DFT results

r²SCAN gives WTi₃C₄ [R3̄m, rhombohedral] a compression modulus of 293 GPa. r2SCAN+rVV10 gives Si₂Te [Cmcm, orthorhombic] (remark: without scattering by electrons) a phononic thermal conductivity κ_ph parallel to the crystallographic a axis at room temperature from the BTE at the r2SCAN level of 25.43 W m⁻¹ K⁻¹, a r2SCAN lattice thermal conductivity κ_L in the b direction at room temperature from the phonon Boltzmann equation of 1.29 W m⁻¹ K⁻¹, a κ_L,c(300 K) from DFT (r2SCAN) + phonon BTE of 17.40 W m⁻¹ K⁻¹, a lattice contribution to the thermal conductivity at room temperature (directional average, single isotope per element, r2SCAN + BTE) of 15.96 W m⁻¹ K⁻¹ and a lattice thermal conductivity along the most conductive direction at room temperature (BTE, r2SCAN) of 25.43 W m⁻¹ K⁻¹.